First-principles data

pristine W(110), reaction AlMe3 → AlMe2* + Me* (AlMe3 = trimethylaluminium) at a full inhibitor layer of aniline (bound by aniline → C6H6N* + ½ H2; 2.7 per nm²), less one molecule per cell,, surface cell area 1.48 nm², p = 10 Pa
functional: transition-state theory on r²SCAN+rVV10
remark: not checked against measurements; with estimated vibrations
activation energy for reaction out of the adsorbed state from the Arrhenius equation at 250 °C: 0.16 eV
log10(A / s⁻¹) for the reaction from the adsorbed state at 250 °C: 13.1
log10 k_fwd (k_fwd in s⁻¹, adsorbed reactant) at 250 °C: 11.6
log10 of the back-reaction rate constant in s⁻¹ at 250 °C: 9.2
log10 of the forward rate per site in s⁻¹ at 250 °C, ignoring the reverse reaction: 4.4

(2×2) oxygen-covered Ru(0001) surface (¼ ML in threefold hcp sites), reaction [C4H9S]* + HfCl4 → Cl* + [C4H9S]HfCl3 at a full inhibitor layer of butanethiol (bound by BuSH → C4H9S* + ½ H2; 5.7 per nm²), 1.76 nm² of surface per supercell
functional: r²SCAN+rVV10
remark: not checked against measurements; from a constrained structure, not a true saddle; the top may be a constrained point on the way into the layer
transition-state level, with the zero of energy at the separated reactants: 1.82 eV

amorphous HfO2 surface with an OH density of 6.7 nm⁻², reaction O-H* + Hf(NMe2)4 → O-Hf(NMe2)3* + HNMe2 (Hf(NMe2)4 = tetrakis(dimethylamido)hafnium) at a full inhibitor layer of dichlorodimethylsilane (bound by SiMe2Cl2 + H* → SiC2H6Cl* + HCl; 3.3 per nm²), less one molecule per cell,, surface cell area 1.19 nm², p = 10 Pa
functional: transition-state theory on rev-vdW-DF2//r²SCAN+rVV10
remark: not checked against measurements; one patch of a glass that a learned potential made; the top may be a constrained point on the way into the layer; with estimated vibrations
log10 of the site-normalized net reaction rate in s⁻¹ at 150 °C, with competing channels neglected: -6.2
log10 of the site-normalized net reaction rate in s⁻¹ at 250 °C, with competing channels neglected: -6.3
log10 of the site-normalized net reaction rate in s⁻¹ at 350 °C, with competing channels neglected: -6.3

bare TiN(100), reaction Ru(tmm)(CO)3 → Ru(tmm)(CO)2* + CO* (Ru(tmm)(CO)3 = tricarbonyl(trimethylenemethane)ruthenium) at a full inhibitor layer of 2,2,6,6-tetramethyl-3,5-heptanedione (enol) (bound by Hthd → C11H19O2* + ½ H2; 1.7 per nm²), 1.78 nm² cell, gas at 10 Pa
functional: transition-state theory on optB88-vdW//r²SCAN+rVV10
remark: not checked against measurements; from a constrained structure, not a true saddle; with estimated vibrations
activation energy for reaction out of the adsorbed state from the Arrhenius equation at 250 °C: 0.95 eV
log10 k_fwd (k_fwd in s⁻¹, adsorbed reactant) at 250 °C: 2.2
log10 of the back-reaction rate constant in s⁻¹ at 250 °C: 7.1
log10 of the forward rate per site in s⁻¹ at 250 °C, ignoring the reverse reaction: -6.1

methylated amorphous SiO2 with 2.8 × 10¹⁴ Si-CH3/cm² and 1.4 × 10¹⁴ OH/cm² (SiOCH model), N2H4 adsorbed on a full inhibitor layer of acetic acid (bound by AcOH + OH* → C2H3O2* + H2O; 0.7 per nm²), 1.45 nm² of surface per supercell
functional: rev-vdW-DF2//r²SCAN+rVV10
remark: r2SCAN+rVV10 missed its lab check on layers' densities and losses; one patch of a glass that a learned potential made; the slab may have a lower form
energy of molecular adsorption, with negative values meaning bound: -0.54 eV

bare Mo(110), reaction InCp → In* + C5H5* (InCp = (cyclopentadienyl)indium) at a full inhibitor layer of (dimethylamino)trimethylsilane (bound by SiMe3(NMe2) → SiC5H14N* + ½ H2; 2.0 per nm²), 1.54 nm² cell
functional: optB88-vdW//r²SCAN+rVV10
remark: not checked against measurements; the inhibitors move aside, over an unknown barrier
reaction energy with the products still adsorbed, referenced to the separated reactants: -1.62 eV

pristine Cu(111), reaction RuO4 → RuO3* + O* at a full inhibitor layer of butyltrihydroxysilane (bound by Si(nBu)(OH)3 → SiC4H11O3* + ½ H2; 5.4 per nm²), less one molecule per cell,, 1.48 nm² of surface per supercell
functional: r²SCAN+rVV10
remark: not checked against measurements; the inhibitors move aside, over an unknown barrier; the reference layer relaxed to a lower form
reaction energy with the products still adsorbed, referenced to the separated reactants: -2.06 eV

β-Si3N4(0001) with Cl and NH coverages of 6.0 and 6.0 nm⁻², bis(ethylcyclopentadienyl)ruthenium adsorbed, 1.50 nm² of surface per supercell
functional: transition-state theory on rev-vdW-DF2//r²SCAN+rVV10
remark: not checked against measurements
log10 of the molecular desorption rate constant in s⁻¹ at 150 °C: 12.1

Si(100)-(2×1), with one Cl on each dimer atom, Si3H8 adsorbed, 1.18 nm² cell
functional: ωB97M-V//r²SCAN+rVV10
remark: not checked against measurements
energy of molecular adsorption, with negative values meaning bound: -0.37 eV

amorphous Al2O3 with 7.2 OH per nm², reaction C4H10O3P* + H2O → BuPO3H2 + OH* at a full inhibitor layer of butylphosphonic acid (bound by BuPO3H2 + OH* → PC4H10O3* + H2O; 5.4 per nm²), 1.11 nm² cell, gas at 10 Pa
functional: transition-state theory on HSE06-D3(BJ)//r²SCAN+rVV10
remark: r2SCAN+rVV10 missed its lab check on layers' densities and losses; an upper limit; one patch of a glass that a learned potential made; other bonds change too; the loss may only thin the layer; the reference surface relaxed to a lower form; the slab has a lower form
log10 of the site-normalized net reaction rate in s⁻¹ at 150 °C, with competing channels neglected: -9.9
log10 of the site-normalized net reaction rate in s⁻¹ at 250 °C, with competing channels neglected: -7.0
log10 of the site-normalized net reaction rate in s⁻¹ at 350 °C, with competing channels neglected: -5.8
log10 of the site-normalized net reaction rate in s⁻¹ at 450 °C, with competing channels neglected: -5.0